Task: estimate the B3LYP-D4/C-PCM result for the second intermediate in the aqueous cleavage of the Zr-O bond of Zr(OH)3-OZr(OH)3 (a cluster model of ZrO2) by two HF (3 further explicit waters, etchant at 1 mol/L, its parts already together, a path on which the metal first binds the new group; at this point: with the bond whole and a new group other than water on the metal).
Answer: zirconium–fluorine distance in the new bond 2.029 Å and entering group–reaction centre–leaving group bond angle 83 deg